compound  theory  valence band step from Ge to Sr3P4 [eV]  conduction band step from Ge to Sr3P4 [eV]
Sr3P4 (110)/Ge (100) junction  r²SCAN+rVV10 with HSE06 band edges  -0.884  -0.0538